First-principles data

Compound, Space group, System, Method, Remark, Ionisation energy [eV]
SrOs2O6, P-31m, "(10-11) surface, 10.2 Å film", DFT-HSE06, -, 4.70
La3AgO6, P2/m, "(1 1 0) face, 12.7 Å film", r²SCAN+D3(BJ)-ATM, -, 5.58
Cd2ZnSeTe2, Cmc21, "(1 0 0) face, 13.2 Å film", DFT (LDA), -, 5.52
TiSnS2Se2, Imm2, "(1 1 0) face, 10.2 Å film", DFT-PBEsol, -, 5.83
RuSe2, C2/m, "isolated sheet, 3 layers", HSE06+D3, -, 5.30
La4AuBr5, C2/m, "(010) surface, 4.1 Å film", HSEsol, -, 2.77
InAl4P4As, Imm2, "(0 1 0) face, 7.9 Å film", DFT-r2SCAN, -, 5.33
CsTlF2, C2/m, "(0 1 0) face, 8.3 Å film", DFT-PBEsol, -, 5.11
Mg2AgGaSe4, I-42m, "(1 0 0) face, 6.0 Å film", DFT-HSE06, -, 6.37
SrV2O6, C2/m, "(1 1 0) face, 13.4 Å film", SCAN+rVV10, "doubtful: the cells may differ in a second way, such as a distortion that only some of them made, so their differences needn't come from the stated change", 6.93
InGaPSb, P3m1, "(11-20) surface, 6.3 Å film", r²SCAN+D3(BJ), -, 5.10
Ca2AuBi, Fm-3m, "(1 1 0) face, 10.6 Å film", DFT-PBEsol, -, 3.39
Rb2AgRhCl6, -, "(10-10)-oriented slab, about 12 Å thick (on the ordered crystal's own axes), with Cs for the outermost Rb", HISS, -, 6.31
HgSnS, P21/m, "(0 1 0) face, 11.9 Å film", PBEsol+D3, -, 4.24
Ca3W2N6, -, "(101)-oriented slab, about 8 Å thick (on the ordered crystal's own axes), with P for the outermost N", optB88-vdW, -, 5.32
SrVZnF6, P312, "(11-20) face, 5.4 Å film", HISS, -, 5.82